| Compound | Symmetry | System | Functional | Remark | Result |
|---|---|---|---|---|---|
| the reaction SiH2I2* → SiH2I* + I* on Si-terminated PtSi(011) (axes b < a < c) precovered with 15.8 Si per nm² | - | 1.58 nm² cell | optB88-vdW//rev-vdW-DF2 | not checked against measurements; the surface itself rearranges; the layer rearranges into a lower form than its reference; the search may have missed a lower arrangement of the layer | reaction energy relative to isolated adsorbed species, without coadsorbate interactions -1.55 eV |
| fluorinated anatase TiO2(101), with 5.2 terminal F and 5.2 bridging F per nm² | - | surface Ti atom (bonded to F and 4 O, and to O of the adsorbate; 1.8 Å below the adsorbate-free surface's top heavy atom) beside reacted MoO2Cl2 (turned into Cl2FMoO2 (with F from the slab, on F and Ti)), coverage = 0.86/nm2 | HSE06 ΔSCF on r²SCAN+rVV10 geometries | its lab check passed, but had no case like this; its calibration, in a metal, may not carry over; other products may be lower; less sure, as electrons probably drifted into a level that the hole pulls down; functionals disagree widely; less sure for a transition metal in a compound | Ti 2p3/2 core ionization energy (relative to the vacuum level of the surface with no adsorbate, calibrated using one experimental peak) 465.88 eV |
| strontium fluoride (SrF2) | Fm-3m | fluorite structure, (001)[100] shear, other stress components relaxed | r2SCAN meta-GGA | past the first instability in r2SCAN | Cauchy shear stress at 28% shear strain 8.70 GPa; Cauchy shear stress at 31.5% shear strain 9.39 GPa; Cauchy shear stress at 35% shear strain 9.88 GPa; Cauchy shear stress at 38.5% shear strain 10.1 GPa; Cauchy shear stress at 42% shear strain 10.2 GPa; Cauchy shear stress at 45.5% shear strain 9.98 GPa |
| monoclinic hafnium oxide | - | N–Sc complex (N_O–Sc_Hf), charge -1, spin 1/2, on the O site with 4 Hf at a mean 2.20 Å, about C1 symmetry, nucleus: N with 3 Hf at 2.13 to 2.19 Å and 1 Sc at 2.53 Å, part of the defect and with the most spin | r²SCAN on HSE06 geometries | this charge is never the stable one; in a test radical the isotropic part was over 25% off the all-electron value | ¹⁴N Fermi contact hyperfine constant 39.5 MHz; axial part b of the ¹⁴N hyperfine interaction (A∥ = a_iso + 2b) 35.5 MHz |
| titanium monosilicide (TiSi) | Pnma | Mg in an interstitial position (Mg_i) | optB86b-vdW on r²SCAN geometries | not checked against measurements; it pushes an atom of Si off its site | solution energy of Mg relative to bulk Mg 5.42 eV |
| amorphous InZnO_x (In/Zn = 5/1) | - | H atom (of a hydroxyl; nearest O at 0.970 and 2.86 Å; its O has In at 2.17 Å (which has 5 O), In at 2.30 Å (5 O), In at 2.36 Å (5 O)) at two interstitial H from a split H2 (charge 0; as one H on metal and a hydroxyl; the metals nearest to either H are In at 1.8 Å, Zn at 2.3 Å, Zn at 2.4 Å, In at 2.8 Å and In at 2.8 Å) | r2SCAN meta-GGA | such values missed their lab check, which had only other elements; a learned potential made the glass | ²H C_Q 0.290 MHz; asymmetry parameter of the nuclear quadrupole interaction 0.00 |
| SiH3F adsorbate on a Ni/Si-terminated NiSi(010) slab (bulk axes b < a < c) | - | - | r²SCAN+rVV10//rev-vdW-DF2 | the same calculation in rev-vdW-DF2 missed its lab check | adsorption energy ΔE_ads (exothermic negative) -1.11 eV; formation energy referenced to gas-phase HF, SiH4 and H2 -2.26 eV |
| monoclinic arsenic triselenide | P2_1/c | Pd at the As position (Pd_As), 4e position, CN = 3 (Se), average neighbour distance 2.42 Å | r²SCAN+rVV10 | this charge state isn't settled | r_min(Pd–Se), charge state q = -1 2.47 angstrom; off-center distance of the Pd dopant, charge state -1 0.39 angstrom |